First-principles data

DFT-HSE06 predicts that Zn₂BeSe₃ in P3₁ has a computed VBM–CBM gap of 3.20 eV.

r2SCAN+rVV10 predicts that CuAuTa2Se5 in Pm has a computed VBM–CBM gap of 0.00 eV.

r2SCAN+rVV10 gives LiAgAl2Te4 in I-4 a computed VBM–CBM gap of 2.40 eV.

DFT-HSE06 gives Ni₁₆OS₁₅ in P6̄m2 a computed VBM–CBM gap of 2.15 eV.

HSE06+D3 predicts that CuAu₃TeSe in R3m has a computed VBM–CBM gap of 2.07 eV.

DFT-PBEsol gives MoRe₂Si in Fm3̄m a computed VBM–CBM gap of 0.00 eV.

r2SCAN+rVV10 gives PtSnO₄(CO₂) in Pmn2₁ (nonmagnetic calculation) a computed VBM–CBM gap of 1.11 eV.

DFT-r2SCAN gives Ta₄B₃ in Pmmm a computed VBM–CBM gap of 0.00 eV.

DFT-r2SCAN gives LiCu₅Al₆Te₁₂ in P222₁ a computed VBM–CBM gap of 1.75 eV.

r2SCANh gives MgBeS₂ in Pna2₁ a computed VBM–CBM gap of 5.23 eV.

r2SCANh gives Li₄MgMnN₄ in Pmmn a computed VBM–CBM gap of 0.86 eV.

DFT-r2SCAN gives CuGaAl2O5 in P3m1 a computed VBM–CBM gap of 2.07 eV.